Calculated properties

When V_O–F complex near the a-HfO2/a-SiO2 interface (2.0 Å into the a-HfO2 from interface 1) is calculated with DFT-HSE06 (remark: one site in one model; shallow levels aren't counted), the stable charge across the gap of amorphous HfO2 is 1 e.